DFT results

1. Ni3Al [Pm-3m], S migration by the interstitial mechanism, at the highest saddle for diffusion in three dimensions, S next to 5 Ni and 2 Al, host Ni displaced off the lattice sites: r2SCAN meta-GGA (remark: run without spin, though r2SCAN would give the crystal moments) closest S-Ni contact 1.92 angstrom, closest S-Al contact 2.45 angstrom, S–vacancy distance (vacancy on the nearest ideal Ni site) 0.95 angstrom, site-to-site distance d for the S jump 1.87 angstrom